[BEEF-vdW + harmonic transition-state theory on rescaled rev-vdW-DF2 geometries and vibrations] inward O diffusion step at the Al3Sc(111) surface terminated by Al and Sc, 9 O adatoms per cell (10.3 per nm²), the least tightly bound one going from its lowest-energy absorbed state up to 2.15 Å deep to the lowest-energy one 2.15–4.3 Å deep, the rest staying on the surface (remark: not checked against measurements; the layer reconstructs the surface, and other reconstructions may be lower): rate constant at 200 °C expressed as log₁₀(k/s⁻¹) = -7.1, rate constant at 300 °C expressed as log₁₀(k/s⁻¹) = -3.6, rate constant at 400 °C expressed as log₁₀(k/s⁻¹) = -1.1